Compound; Symmetry; System; Functional; Remark; Equilibrium activation energy of diffusion by Hf vacancies, from its most stable site (Hf-rich) [eV]; Equilibrium activation energy of diffusion by Hf vacancies, from its most stable site (N-rich) [eV]
cubic hafnium nitride; Fm3̄m; Y dissolved, rich limits from the elemental reference phases or the onset of spontaneous vacancy formation, neglecting secondary compound phases; optB86b-vdW on r2SCAN geometries; the same calculation in r2SCAN missed its lab check; 6.34; 4.68